First-principles data

Compound, Space group, System, Functional, Result
rhodium tin germanide Rh2Sn6Ge, P-3m1, -, r²SCAN, ρ_calc 7.51 g cm⁻³; E_compound − E_competing phases 62 meV per atom; E_coh per atom 4.02 eV per atom; total density of states (TDOS) at EF 0.26 per eV per atom
cesium tungsten sulfide Cs4WS5, P2_1, start: HSE06, G0W0 from HSE06, minimum direct G0W0 band gap (HSE06 starting point) 2.52 eV; G0W0 offset of the lowest direct gap above the band gap (HSE06 starting point) 0.03 eV
NaBaTaReO6, P42/mmc, (112) surface, r²SCAN, surface energy 1.6 J m-2
intermetallic TiW (110) surface, Fd-3m, -, r2SCAN+rVV10, surface energy 2.8 J m-2
LiYVO4, Pnma, -, r2SCAN+U, bulk modulus B 83 GPa
yttrium zinc selenide Y2Zn2Se5, P4_2/nmc, -, r2SCAN+rVV10, ρ_calc 5.41 g cm⁻³; E_coh per atom 4.40 eV per atom
Ti4Co6Rh2In3Ga, R-3m, "double counting: fixed, bands: r2scan, kelvin: 600", "r2SCAN+DMFT at 600 K with a fixed double counting, paramagnetic", theoretical paramagnetic-phase band gap from dynamical mean-field theory 0.0 eV; largest PM-state long-lived site magnetic moment along one axis calculated with DMFT 0.50 Bohr magnetons; maximum DMFT instantaneous local moment √⟨m_z²⟩ 1.55 Bohr magnetons
half-Heusler MnPtSb, -, -, r²SCAN, shear modulus G 35 GPa; Young's modulus of elasticity 96 GPa